formula	functional	remark	harmonic ΔG$_{ads}$ at 200 °C, 10 Pa [eV]	harmonic ΔG$_{ads}$ at 300 °C, 10 Pa [eV]	harmonic ΔG$_{ads}$ at 400 °C, 10 Pa [eV]
Mo(321) with adsorbed BH$_{2}$I	r2SCAN+rVV10//rev-vdW-DF2	the same calculation in rev-vdW-DF2 missed its lab check on binding energies	-2.38	-2.12	-1.86
SiI$_{3}$OC(CH$_{3}$)(CHC(CH$_{3}$)(O)) adsorbed on the silicon-terminated (011) surface of PtSi (indexed with b < a < c)	rev-vdW-DF2	this method missed its lab check on binding energies; a lower, chelated state may have been missed	-1.16	-0.83	-0.51
Co(0001) with adsorbed NH$_{3}$	rev-vdW-DF2	this method missed its lab check on binding energies	0.23	0.45	0.67
Ru(10$\bar{1}$5) with adsorbed HCOOH	optB88-vdW//rev-vdW-DF2	the same calculation in rev-vdW-DF2 missed its lab check on binding energies; some starts fell apart, so it may be short-lived	-0.02	0.24	0.50
HI on the Ni/Si-terminated NiSi(010) surface (b < a < c setting)	optB88-vdW//rev-vdW-DF2	the same calculation in rev-vdW-DF2 missed its lab check on binding energies	0.62	0.84	1.04
MoO$_{2}$I on Si-terminated h-MoSi$_{2}$(10$\bar{1}$1)	r2SCAN+rVV10//rev-vdW-DF2	the same calculation in rev-vdW-DF2 missed its lab check on binding energies	-3.72	-3.41	-3.11
adsorbed TaI$_{4}$ on ε-TaN(10$\bar{1}$1) (N termination)	r2SCAN+rVV10//rev-vdW-DF2	the same calculation in rev-vdW-DF2 missed its lab check on binding energies; some starts fell apart, so it may be short-lived	-4.29	-4.00	-3.71
adsorbed CH$_{3}$C(CH$_{3}$)O on the Si termination of C49-TiSi$_{2}$(021) (indexed with a < c < b)	rev-vdW-DF2	this method missed its lab check on binding energies; the surface itself rearranges	-0.05	0.24	0.53
Al(CH$_{3}$)F$_{2}$ adsorbed on the Al/Ir-terminated IrAl(110) surface	optB88-vdW//rev-vdW-DF2	the same calculation in rev-vdW-DF2 missed its lab check on binding energies	-0.76	-0.49	-0.22
adsorbed Al(C$_{2}$H$_{5}$)F$_{2}$ on the Al-terminated γ-TiAl(110) surface	rev-vdW-DF2	this method missed its lab check on binding energies	-0.59	-0.31	-0.04
Ir(C2H4)2Cp adsorbed on Ir(111)	optB88-vdW//rev-vdW-DF2	the same calculation in rev-vdW-DF2 missed its lab check on binding energies	0.31	0.60	0.90
Ta(CH$_{3}$O)$_{5}$/Al$_{3}$Ta(110) (Al-terminated)	optB88-vdW//rev-vdW-DF2	the same calculation in rev-vdW-DF2 missed its lab check on binding energies; some starts fell apart, so it may be short-lived	-1.88	-1.55	-1.22